{"formula": "tetragonal Pt₇Ga₂Sn", "sg": "I4/mmm", "xc": "r2SCAN meta-GGA", "incompressibility [GPa]": 202}
{"formula": "trigonal MgPtNpO₆", "sg": "P3̄1c", "xc": "r2SCAN meta-GGA", "formation energy per atom [eV per atom]": -2.19}
{"formula": "cubic Si₃Cl₈", "sg": "F4̄3c", "xc": "r²SCAN+rVV10", "average volume per atom [Å³/atom]": 27.8}
{"formula": "cubic NiRuGa₂", "sg": "Fm3̄m", "xc": "r2SCAN meta-GGA", "free-carrier plasma energy without interband screening [eV]": 5.12, "lowest plasmon frequency [eV]": 19.91, "solar absorptance of an opaque sample [%]": 45, "T_lum (film thickness 10 nm) [%]": 28, "⟨ε2^inter⟩ (800–2500 nm)": 25}
{"formula": "tetragonal Al₂GeSe", "sg": "I4̄2d", "xc": "r2SCAN meta-GGA", "pressure derivative of the band gap [meV/GPa]": -25.8, "theoretical derivative of the band gap with respect to ln V [eV]": 1.63, "theoretical volume deformation potential of the minimum direct band gap [eV]": 1.27, "bulk modulus under hydrostatic loading [GPa]": 63.0}
{"formula": "triclinic CsGaCl₃", "sg": "P1̄", "xc": "r²SCAN+rVV10", "theoretical smallest direct gap [eV]": 4.35}
{"formula": "BaIrSb2", "sg": "Cmcm", "xc": "r²SCAN+rVV10", "average volume per atom [Å³/atom]": 27.0}
{"formula": "orthorhombic LaPd₅P₂", "sg": "Immm", "xc": "r2SCAN meta-GGA", "resistivity × MFP, worst axis [×10⁻¹⁶ Ω m²]": 23.6}